DFT results

PET-OMat-S (machine-learned potential) predicts that orthorhombic AgAuCuGa2 (space group Fmm2) has a mixing energy relative to Ag2CuGa2 and Au2CuGa2 in the I4mm structure of -12.58 meV/atom.
BEEF-vdW gives orthorhombic AgAu3Cu2Ga4 (space group Amm2) (remark: doubtful: it includes the strain energy of another functional's geometry) a mixing energy relative to Ag2CuGa2 and Au2CuGa2 in the I4mm structure of -4.403 meV/atom.
HSE06 hybrid DFT gives orthorhombic Ag3AuCu2Ga4 (space group Amm2) (remark: doubtful: it includes the strain energy of another functional's geometry) a mixing energy relative to Ag2CuGa2 and Au2CuGa2 in the I4mm structure of -5.509 meV/atom.